[TASK] O8SSeTe2 (Cm), +1% uniaxial deformation along [010], cell otherwise fixed: hole mass (harmonic mean over directions) = 3.493 m_e
[LDA] Hg2PbSe2Te (P3m1): formation energy = -0.22 eV per atom
[r2SCAN] AlAs2Cu2Hf2Si (P-4m2): elastic constant C33 = 159.1 GPa, elastic constant C44 = 76.50 GPa, Poisson's ratio (Hill average) = 0.262, longitudinal speed of sound in a polycrystal = 5.051 km/s, transverse speed of sound in a polycrystal = 2.868 km/s, elastic Debye temperature = 375.9 K
[PBEsol] RuGe (C2/m): volume = 15.0 Å³ per atom
[HSE06] CuCdAlSe3 (Cm): calculated band gap = 1.39 eV
[MACE-MPA-0 (machine-learned potential)] AlAs2In2P (Pm), +2% uniaxial deformation along [001], cell otherwise fixed: energy relative to the unstrained cell = 3.748 meV/atom, uniaxial stress, positive in tension = 2.243 GPa
[r2SCAN+rVV10] LiNbO3-type MgTiO3 (R3c): hole mass (harmonic mean over directions) = 1.946 m_e
[LDA (VWN)] Fe2IrZn (Cmmm), up-up-down spin configuration: density of states within about 0.4 eV of the Fermi level = 1.131 states/eV per atom, spin polarisation near the Fermi level = -5.85 %, largest spin moment on one atom = 2.180 μB, energy relative to the parallel start = 53.47 meV per Fe atom
[LDA] S2Se (P-3m1): calculated band gap = 0.45 eV
[r2SCAN] Rh5Pt (P-62m): calculated band gap = 0.00 eV
[r2SCAN] AgAlPdZn (P4/nmm): calculated band gap = 0.00 eV
[EAM (force field)] Co3Fe3Pd2 (P4mm), at 9 GPa: volume = 11.7 Å³ per atom